DFT results

SiWO5 (space group Pm, monoclinic), +0.5% biaxial strain in the (001) plane
functional: rev-vdW-DF2
remark: doubtful
mean electron effective mass: 2.28 electron masses

CoRh (space group R-3m, rhombohedral)
functional: MS2
density of states within about 0.2 eV of the Fermi level: 1.285 states/eV per atom
mean Fermi velocity: 3.668 10⁵ m/s
spin polarisation near the Fermi level: -43.51 %
largest spin moment on one atom: 2.063 μB

TiSi2O6 (space group C222, orthorhombic)
functional: PBE0
calculated smallest direct gap: 6.667 eV

Al5V (space group R-3c, rhombohedral)
functional: DFT-PBE
lattice constant a: 4.948 Å
lattice constant c: 26.10 Å
density: 3.346 g/cm³
mean distance to the nearest neighbour: 2.709 Å

AlCuO2 (space group I-42d, tetragonal), +0.8% biaxial strain in the (001) plane
functional: DFT-PBEsol
energy relative to the unstrained cell: 0.546 meV/atom
mean in-plane stress, positive in tension: 1.135 GPa

ordered PbHf0.5Ti0.5O3 (space group Pmm2, orthorhombic)
functional: DFT-PBE
calculated band gap: 2.4 eV

Re5Nb (space group Cmmm, orthorhombic)
functional: DFT (LDA)
density of states within about 0.2 eV of the Fermi level: 0.934 states/eV per atom

NiPdPt2Si4 (space group Pm, monoclinic), +1% biaxial strain in the (100) plane
functional: DFT-PBEsol
longest distance from Si to its first shell of neighbours: 2.719 Å
strain normal to the (100) plane: -0.846 %